Simulation summary

At the DFT (r2SCAN) level, the Si(001)/Zr3Si2 interface, with Ga segregated at the interface shows an interface energy of 0.83 J/m².
At the DFT (r2SCAN) level, NiSi on AlGaN2(10-10) shows an interface energy of 1.17 J/m².
At the DFT (r2SCAN) level, RhO2 on β-Ga2O3(-201) shows an interface energy of 1.30 J/m².
At the DFT (r2SCAN) level, Zr on In2AsP(110) shows an interface energy of -2.33 J/m².
At the DFT (r2SCAN) level, Sc3Si5 on AlSb(001) shows an interface energy of 0.45 J/m².
According to DFT (r2SCAN), the Si(001)/CaSi interface, with Y segregated at the interface has an interface energy of 0.31 J/m².
According to DFT (r2SCAN), the AlP(001)/PdSn3 interface has an interface energy of 0.56 J/m².
According to DFT (r2SCAN), the c-BN(110)/Ni interface has an interface energy of 3.76 J/m².